Computed values

DFT-HSE06 run on wurtzite gallium mononitride, nearest-neighbor As_N–N_i pair, net magnetization 1 μB (q = 0), 0 μB (q = -1) (remark: the pair isn't bound at some charges; such energies were too low in their lab check) finished: vertical optical transition energy for electron ionization at q = -1 = 1.03 eV, photon energy of vertical emission on hole capture at charge -1, if radiative = 2.19 eV